[ωB97X-D3(BJ)] gaseous AlH2(NMe3)⁻, singlet, anion of: dihydrido(trimethylamine)aluminium: distance from central Al to ligand H = 1.703 Å, aluminum–nitrogen distance = 2.301 Å, θ(H–Al–H) = 97 °, angle H-Al-N = 86 °
[ωB97X-D3(BJ)] gaseous AlH2(vinyl)⁺, doublet, cation of: dihydrido(vinyl)aluminium: distance from central Al to ligand H = 1.558 Å, distance from central Al to ligand C = 2.116 Å, smallest carbon–aluminum–hydrogen angle = 107 °, largest C–Al–H bond angle = 110 °, θ(H–Al–H) = 143 °
[ωB97X-D3(BJ)] the gas-phase ligand exchange AlCl3 + SiH(CH3)3 → AlHCl2 + SiCl(CH3)3: Al-H distance (new bond, first product) = 1.56 Å, Al–H Mayer bond order in the first product (new bond) = 0.96, Al Hirshfeld charge (first product) = 0.54 e, Si-Cl bond length in the second product (bond formed by the reaction) = 2.08 Å, second-product Mayer bond order for the newly created Si–Cl bond = 1.09, Hirshfeld charge on Si in the second product = 0.39 e